compound, space group, case, method, result
W2V2S5Se3, P3m1, -, optB88-vdW, density of states within about 0.4 eV of the Fermi level 0.253 states/eV per atom; spin polarisation near the Fermi level -31.09 %; largest spin moment on one atom 0.905 μB
Ta3NbP4, Pmm2, "neutral P vacancy (V_P) (site 1 of 4), 32-atom host supercell", HSE12s, density of states within about 0.4 eV of the Fermi level 0.228 states/eV per atom
RuNi3Si4, R3, "neutral Si vacancy (V_Si) (next to 6 Ni, 1 Ru and 6 Si), 32-atom host supercell", r2SCAN, density of states within about 0.4 eV of the Fermi level 0.287 states/eV per atom
Cu3AsS4, I-42m, "Bi dopant on a S site (Bi_S), substitution level 1/16", HISS, density of states within about 0.4 eV of the Fermi level 0.118 states/eV per atom